First-principles data

When Mg on B's site next to Si on B's site in BN (space group F-43m) (charge 0, C1 but nearly Cs symmetry, atom: the defect's Si, with 4 N as neighbours) is calculated with r2SCAN meta-GGA, the Einstein frequency along the stiffest axis (all other atoms fixed) is 732 cm-1, the Einstein-oscillator wavenumber ν̃_E for one atom vibrating along its second-stiffest axis in an otherwise rigid lattice is 684 cm-1 and the single-atom vibrational frequency in the softest direction with all other atoms frozen is 676 cm-1.
When CHF3 on Si0.5Ge0.5(100) whose Si–Ge dimers carry OH on Si and H on Ge, alternating sides along the row (molecular adsorbate, areal density 0.82 nm⁻²) is calculated with HSE06-D3//r2SCAN+rVV10 (remark: not checked against measurements; one random arrangement of the alloy), the adsorption energy E_ads (negative = exothermic) is -0.28 eV.
When the aqueous cleavage of the Si-O bond of Si(OH)3-OAs(OH)2 (a cluster model of arsenic-doped oxide) by water (helped by NH3) (3 extra explicit H2O, [etchant] = 1 M, associative pathway) is calculated with ωB97M-V/C-PCM//B3LYP-D4 (remark: this method missed its lab check; the change with temperature is unreliable), the log10 of the Eyring rate constant per bond (s⁻¹) at 80 °C and 1 M etchant is 2.9.
We ran rev-vdW-DF2 on the reaction of gaseous HfBr4 with 3 SiH3N(CH3)2(g) to give solid HfSi, 3 HN(CH3)2(g), 2 SiBr2(g) and 3 H2(g) (remark: this method missed its lab check, putting depositions too far uphill) and found that its ΔE_elec of reaction is 4.06 eV, its reaction Gibbs energy at 200 °C with all gaseous species at partial pressures of 1 bar is 1.67 eV, its reaction Gibbs energy at 300 °C with all gaseous species at partial pressures of 1 bar is 1.18 eV and its reaction Gibbs energy at 400 °C with all gaseous species at partial pressures of 1 bar is 0.69 eV.
When Cl loss from adsorbed SiH3Cl to give SiH3* and Cl* on the Ni/Si termination of NiSi(111) after preadsorption of 2.6 PF3/nm² (slab area 1.16 × 10⁻¹⁴ cm² per cell) is calculated with harmonic transition-state theory on r2SCAN+rVV10//rev-vdW-DF2 (remark: the same calculation in rev-vdW-DF2 missed its lab check on clean surfaces' barriers; an adsorbed state may be short-lived), the log10 of the forward rate constant in s⁻¹ at 200 °C is 5.6, the log10 of the forward rate constant in s⁻¹ at 300 °C is 6.7 and the log10 of the forward rate constant in s⁻¹ at 400 °C is 7.5.
We ran r2SCAN+rVV10 on the etch step (*N)2(*NH)Si(NH2) + HF(g) → (*N)(*NH)SiF(NH2) + *NH (HF breaking the Si-N back bond (to *N), with a neighbouring group of the surface as the proton's relay) on β-Si3N4(0001) terminated with 6.0 NH2/nm² and 6.0 NH/nm² (periodic surface cell, 1.50 nm² in area) (remark: not checked against measurements) and found that its reaction energy relative to the separated reactants is -0.28 eV and its reaction energy relative to the separated reactants, at the most favorable site found is -0.41 eV.
When a Ga atom (bonded to 5 O; 3.00 Å from the defect) at interstitial H (charge -1; as H on metal; nearest metals Ga at 1.8 Å, In at 2.0 Å, In at 2.1 Å, Ga at 3.0 Å and Ga at 3.6 Å) in In-Ga-O in the amorphous phase (In:Ga at. ratio 1:2) is calculated with LAK on r2SCAN geometries (remark: such values missed their lab check; a learned potential made the glass; usually not the lowest form at this charge), the quadrupole interaction constant C_Q of the ⁷¹Ga nucleus is -10.0 MHz.
We ran rev-vdW-DF2 on the dissociation of adsorbed H2 into 2 H adatoms on Rh(211) at a Cp coverage of 2.2 nm⁻² (slab area 1.78 × 10⁻¹⁴ cm² per cell) (remark: this method missed its lab check on clean surfaces' barriers; the layer rearranges into a higher form than its reference, and a lower one may exist; the clean surface's cell may differ in width) and found that its difference in gas-referenced transition-state energy between the covered and clean surfaces (covered − clean) is 0.58 eV.
When manganese replacing zirconium in monoclinic ZrO2 (space group P2_1/c, no. 14) (charge +1, spin 2, about C1 symmetry, nucleus: O with 1 Mn at 2.05 Å and 3 Zr at 2.16 to 2.48 Å, 2.05 Å from the atom with the most spin) is calculated with r2SCAN on HSE06 geometries, the CQ(¹⁷O) is -3.24 MHz and the integrated spin magnetization in the atom's Voronoi volume is 0.009 electrons.
We ran r2SCAN+rVV10 on zinc blende GaN with Be on 8.33% of the cation sites and Si on 8.33% of the cation sites (stress-free, one quasi-random Ga40Be4Si4N48 cell) and found that its effective coordination number (ECN) of Ga is 4.0, its average bond length lav of Ga is 1.938 Å, its effective coordination number (ECN) of Si is 4.0, its average bond length lav of Si is 1.771 Å, its effective coordination number (ECN) of Be is 3.9 and its average bond length lav of Be is 1.802 Å.
When O vacancy with added H near the amorphous ZrO2/amorphous Al2O3 interface (at a depth of 5.2 Å in amorphous Al2O3 from interface 1) is calculated with r2SCAN meta-GGA (remark: one site in one model; the passivant doesn't stay bonded at the defect; a nearby site is lower; a lower state of another sort isn't counted; includes a wider rearrangement of the stack; its depth differs with its charge; the same calculation in HSE06 missed its lab check), the Fermi level above the amorphous ZrO2 VBM at which charge states +3 and +1 have equal formation energy is 1.78 eV.
When rock-salt MgO with 1 Li on Mg sites and 1 F on O sites in a 16-formula-unit supercell (lowest-energy configuration found, relaxed to zero stress, space group I4mm) is calculated with DFT (PBEsol) (remark: not checked against measurements), the calculated VBM–CBM gap is 4.53 eV.
We ran rev-vdW-DF2//r2SCAN+rVV10 on the ligand transfer O* + SOF2 → O-SOF* + F*, which hands F to a top Mo atom (originally bonded to 6 O) on adsorbate-free α-MoO3(010) (periodic surface cell, 1.29 nm² in area) (remark: not checked against measurements; the slab may be too thin) and found that its initial-state adsorption energy E_ads (negative values indicate binding) is -0.16 eV and its reaction energy relative to the separated reactants is 0.46 eV.
When (Pb, F) co-doped anatase TiO2 (1 Pb_Ti + 2 F_O in 16 f.u.) (lowest-energy configuration found, relaxed to zero stress, space group P-4m2) is calculated with DFT (PBEsol) (remark: not checked against measurements), the lowest Γ-point optical phonon frequency (48-atom cell, no LO-TO splitting) is 49 cm-1 and the highest optical phonon frequency at q = 0 (48-atom cell, no non-analytical correction) is 827 cm-1.
When the reaction NiCp(NO)* → Ni(Cp)* + NO* on Si-terminated NiSi2(111) precovered with 7.8 H per nm² (slab area 1.15 × 10⁻¹⁴ cm² per cell) is calculated with harmonic transition-state theory on optB88-vdW//rev-vdW-DF2 (remark: the same calculation in rev-vdW-DF2 missed its lab check on clean surfaces' barriers; the layer rearranges into a higher form than its reference, and a lower one may exist; may be too fast, as any rise to the separated fragments isn't counted), the log10 of the forward rate constant in s⁻¹ at 200 °C is 6.4, the log10 of the forward rate constant in s⁻¹ at 300 °C is 7.5, the log10 of the forward rate constant in s⁻¹ at 400 °C is 8.3 and the log10 of the probability of reaction per impinging gas molecule at 300 °C, provided the layer does not block it is -5.1.
We ran HSE06 hybrid DFT on a Ge atom (bonded to 4 O at 1.65 to 1.81 Å; 1.7 Å from the defect's centre; 4.2 Å into the amorphous GeO2 from the interface) at an O dangling bond (backed by one Ge) (charge -1; 5.1 Å into the amorphous GeO2 from the interface) in a stack of GeO2 on Ge(001) (remark: one small model of the interface) and found that its ground-state IAO charge of Ge is 1.57 e.
We ran DFT (PBEsol) on the band of the Si-O stretch of O bonded to Ga and Si (one mode per cell) at the reacting site after the step O-H* + Si(OEt)4 → O-Si(OEt)3* + EtOH on a-InGaZnO4 (6.9 OH/nm²) (computational cell 1.2 nm² in area) (remark: not checked against measurements; one small patch, and a learned potential made the glass; the product may have lower forms) and found that its out-of-plane IR intensity per cell is 140 km/mol.
When Sb migration by the vacancy mechanism in AuAl2 (space group Fm-3m) (on Al's site, paired with a vacancy of Al) is calculated with PBEsol on r2SCAN geometries (remark: not checked against measurements), the vacancy–solute binding energy, positive for attraction is 0.54 eV.
When CdTe (F-43m) with Cu on 6.25% of the Cd sites (9.0×10²⁰ cm⁻³) (periodic array of neutral dopants, at the undoped r2SCAN+rVV10 lattice, no spin-orbit coupling) is calculated with TASK on r2SCAN geometries (remark: the same calculation in HSE06 missed its lab check), the upward shift of the absorption onset energy is 0.080 eV.
When vacancy-mediated antimony diffusion in AlTa2C (space group P6_3/mmc, no. 194) (Al-site substitutional–vacancy pair, vacancy also on the Al site) is calculated with RPBE on r2SCAN geometries (remark: not checked against measurements), the vacancy–solute binding energy, positive for attraction is 0.45 eV.
We ran HSE06 hybrid DFT on the complex formed by tin replacing silicon and the sodium interstitial in quartz (SiO2) (space group P3_221, no. 154) (charge 0, spin 1/2, about C1 symmetry, nucleus: O with 1 Si at 1.59 Å, 1 Sn at 2.03 Å and 1 Na at 2.19 Å, 2.03 Å from the atom with the most spin) and found that its net p-electron spin within the atom's projector augmented-wave sphere is 0.019 electrons.
We ran r2SCAN meta-GGA on an O atom (bonded to 3 In; 3.81 Å from the defect) at interstitial H (charge +1; as a hydroxyl; nearest metals Zn at 2.4 Å, Ga at 2.5 Å, Zn at 2.5 Å, In at 2.9 Å and In at 3.1 Å) in amorphous 3:2:1 indium-gallium-zinc oxide (remark: such values missed their lab check; a learned potential made the glass) and found that its nuclear quadrupole coupling constant C_Q of ¹⁷O is 4.70 MHz and its η (EFG) is 0.54.
We ran r2SCAN meta-GGA on a Zn atom (with a share of the trapped electrons; neighbours O at 1.94, 2.12 and 2.13 Å; nearest metal Ga at 2.39 Å; 4.01 Å from the defect) at interstitial H (charge -1; as a hydroxyl; nearest metals Ga at 2.5 Å, Zn at 2.5 Å, Ga at 2.5 Å, Ga at 2.7 Å and Ga at 2.8 Å) in Ga-Zn-O in the amorphous phase (Ga:Zn at. ratio 2:1) (remark: such values missed their lab check; a learned potential made the glass; metals trap two of the electrons; the sign means little, as η is near 1) and found that its ⁶⁷Zn NQCC (C_Q) is -22.1 MHz and its η (EFG) is 0.95.
When an O atom (neighbours Ga at 1.85 Å (which has 4 O), Zn at 1.91 Å (4 O), Zn at 1.98 Å (4 O), Zn at 2.40 Å (4 O)) in amorphous Ga-Zn oxide (Ga:Zn = 1:5) (defect-free, quenched sample 5, 1 eV broadening, energy scale calibrated to ZnO's measured peak) is calculated with r2SCAN with a full core hole (remark: such values missed their lab check; a learned potential made the glass), the O K-edge onset energy (σ = 0.25 Mb) is 532.41 eV, the O K-edge absorption centroid position in the 528–548 eV window is 538.83 eV, the 1st peak energy in O K-XANES (of 4 peaks) is 534.2 eV, the E_peak (O K-edge XAS, 2nd of 4 peaks) is 538.0 eV, the oxygen K-edge NEXAFS peak position (3rd peak out of 4) is 541.9 eV and the position of the 4th of 4 absorption peaks at the O K edge is 546.3 eV.